First-principles data

- tetragonal Pt$_{3}$Ge(211)/cubic MgO(100): r²SCAN+rVV10 (remark: this method failed a lab check: work of separation) interface separation energy 0.939 J/m²
- cubic CuI(100)/tetragonal AlInP$_{2}$(100) [zincblende (110)]: r²SCAN+rVV10 interface separation energy 0.788 J/m², shortest interfacial contact distance 2.24 Å, interfacial dipole shift 0.814 eV
- Ti$_{6}$AuIn (Pm$\bar{3}$): r²SCAN elastic shear modulus 72 GPa, E-modulus 181 GPa
- cubic Ag(110)/cubic Ca$_{3}$SnO(110): r²SCAN+rVV10 (remark: this method failed a lab check: work of separation) interface separation energy 1.52 J/m²
- MgPt on amorphous ZrO2: r²SCAN with HSE06 band edges (remark: a learned potential made the glass; doubtful) Φ$_{Bp}$ 4.03 eV
- cubic KMgF$_{3}$(100)/cubic LaAlO$_{3}$(110) interface: r²SCAN+rVV10 with HSE06 band edges valence-band offset (film minus the substrate) -2.30 eV, conduction-band offset (film minus the substrate) 2.63 eV
- cubic MgO(100)/cubic CdS(100) interface: r²SCAN+rVV10 with HSE06 band edges valence-band offset (film minus the substrate) -0.711 eV, conduction-band offset (film minus the substrate) 3.87 eV
- cubic La$_{2}$Hf$_{2}$O$_{7}$(110)/monoclinic Ba$_{2}$TiO$_{4}$(10$\bar{1}$) interface: r²SCAN+rVV10 with HSE06 band edges valence-band offset (film minus the substrate) 0.199 eV, conduction-band offset (film minus the substrate) 0.339 eV
- cubic CaS(100)/orthorhombic ScAlN$_{2}$(110) [wurtzite (10-10)] interface: r²SCAN+rVV10 with HSE06 band edges valence-band offset (film minus the substrate) -0.0712 eV, conduction-band offset (film minus the substrate) -0.886 eV
- Fm-3m CdF2(111) on Pbam Ca2SnO4(010): r²SCAN+rVV10 interface separation energy 1.40 J/m², shortest interfacial contact distance 2.20 Å, interfacial dipole shift 1.59 eV
- rhombohedral HgIn(11$\bar{2}$0) on a cubic AlSb(111)B substrate, lattice match 3: r²SCAN+rVV10 with HSE06 band edges (remark: this method failed a lab check: a barrier's change between two metals on one substrate) Φ$_{Bn}$ 1.21 eV, Φ$_{Bp}$ 0.339 eV
- HgCdSe (Hg fraction 0.25)/MgSe heterojunction grown on GaSb(001): HSE06+SOC conduction-band offset (second layer minus the first layer) 1.59 eV, valence-band offset (first layer minus the second layer) 0.850 eV, calculated band gap of the first layer 0.918 eV, calculated band gap of the second layer 3.36 eV
- cubic HfO$_{2}$(111)/orthorhombic CsS(011) interface: r²SCAN+rVV10 with HSE06 band edges valence-band offset (film minus the substrate) -3.93 eV, conduction-band offset (film minus the substrate) -1.20 eV
- Pd on GaP(001): r²SCAN with HSE06 band edges (remark: this method failed a lab check: a barrier's change between two contacts on one III–V crystal; this method failed a lab check: a barrier's change between two nitrides or other such compounds on Si or Ge) Φ$_{Bn}$ 1.33 eV, Φ$_{Bp}$ 0.906 eV [expt.: Pd on GaP: Schottky barrier for electrons = 1.35 eV (single crystal, (100) face, 2.6e+17 carriers per cm³, 300 K, 20-45 A Pd interlayer under Au, chemically deposited, photoelectric threshold)]
- rhombohedral CaCN$_{2}$(01$\bar{1}$2)/cubic Ca$_{2}$Ta$_{2}$O$_{7}$(110): r²SCAN+rVV10 interface separation energy 0.894 J/m², shortest interfacial contact distance 2.16 Å, interfacial dipole shift 0.0492 eV
- rhombohedral NaHF$_{2}$(01$\bar{1}$2)/hexagonal ZnO(10$\bar{1}$0): r²SCAN+rVV10 interface separation energy 0.921 J/m², shortest interfacial contact distance 2.12 Å, interfacial dipole shift -1.17 eV
- cubic Pt(111)/tetragonal HfO$_{2}$(101): r²SCAN+rVV10 (remark: this method failed a lab check: work of separation) interface separation energy 1.36 J/m²
- cubic KCl(100)/trigonal Te(10$\bar{1}$0), lattice match 2: r²SCAN+rVV10 interface separation energy 0.196 J/m², shortest interfacial contact distance 3.48 Å, interfacial dipole shift -0.342 eV
- tetragonal TiSb$_{2}$(112) on a trigonal SrZn$_{2}$As$_{2}$(0001) substrate: r²SCAN+rVV10 with HSE06 band edges (remark: this method failed a lab check: a barrier's change between two metals on one substrate) Φ$_{Bn}$ 0.667 eV, Φ$_{Bp}$ 0.421 eV
- tetragonal SnO$_{2}$(101)/rhombohedral Ba$_{3}$W$_{2}$O$_{9}$(11$\bar{2}$0): r²SCAN+rVV10 interface separation energy 0.935 J/m², shortest interfacial contact distance 2.19 Å, interfacial dipole shift 2.91 eV
- cubic Ir$_{2}$P(110) on a hexagonal AlN(11$\bar{2}$0) substrate: r²SCAN+rVV10 with HSE06 band edges (remark: this method failed a lab check: a barrier's change between two metals on one substrate) Φ$_{Bn}$ 3.03 eV, Φ$_{Bp}$ 2.61 eV
- CdZnOS (Pca2$_{1}$): HSE calculated minimum direct energy gap 2.41 eV, calculated E$_{gap}$ with SO coupling 2.10 eV
- PtSeS/ZrS$_{2}$ vdW heterojunction: r²SCAN+rVV10 with HSE06 band edges conduction-band offset (top layer minus the bottom layer) 0.378 eV
- cubic LaPt$_{2}$(110)/rhombohedral KHoS$_{2}$(10$\bar{1}$4): r²SCAN+rVV10 (remark: this method failed a lab check: work of separation) interface separation energy 1.37 J/m²
- MoO$_{3}$/InSe vdW heterojunction: r²SCAN+rVV10 with HSE06 band edges (remark: unreliable, as it has next to no gap) conduction-band offset (top layer minus the bottom layer) -1.76 eV
- In$_{0.3125}$Ga$_{0.6875}$As$_{0.75}$Sb$_{0.25}$/GaAsSb (Sb fraction 0.5625) heterojunction grown on InP(001): HSE06+SOC conduction-band offset (second layer minus the first layer) 0.364 eV, valence-band offset (first layer minus the second layer) -0.166 eV, calculated band gap of the first layer 0.495 eV, calculated band gap of the second layer 0.693 eV
- cubic Al(100) on a cubic Lu$_{2}$O$_{3}$(110) substrate: r²SCAN+rVV10 with HSE06 band edges (remark: this method failed a lab check: a barrier's change between two metals on one substrate) Φ$_{Bn}$ 1.09 eV, Φ$_{Bp}$ 4.63 eV
- cubic La(100) on a cubic KMgF$_{3}$(100) substrate: r²SCAN+rVV10 with HSE06 band edges (remark: this method failed a lab check: a barrier's change between two metals on one substrate) Φ$_{Bn}$ 2.00 eV, Φ$_{Bp}$ 7.80 eV
- As(01$\bar{1}$2)/ML SnO: r²SCAN+rVV10 with HSE06 band edges (remark: this method failed a lab check: a barrier's change between two contacts, against spectra) Φ$_{Bn}$ 2.06 eV, Φ$_{Bp}$ 1.93 eV
- NH$_{4}$NaLi$_{2}$Lu$_{3}$Be$_{2}$F$_{17}$ (R3): an optimally tuned hybrid (PBE-based, with a spin-orbit correction) calculated difference between the minimum direct gap and the fundamental gap with the optimally tuned hybrid functional 0.00 eV
- tetragonal CuAl$_{2}$(211)/cubic TiPtSn(110): r²SCAN+rVV10 shortest interfacial contact distance 2.43 Å, interfacial dipole shift -0.0289 eV
- cubic BaSnO$_{3}$(110)/cubic HfO$_{2}$(110): r²SCAN+rVV10 interface separation energy 1.93 J/m², shortest interfacial contact distance 1.99 Å, interfacial dipole shift 0.445 eV